DFT results

When the gas-phase reaction SiH3(OEt) → SiH2(OEt) + H is calculated with PBE0-D3(BJ), the bond dissociation enthalpy at 298 K is 365.9 kJ/mol and the reaction entropy at 298 K and 1 bar is 123 J/(mol K).